Calculated properties

orthorhombic PrScO3 / PBE+D3 / formation energy: -3.53 eV/atom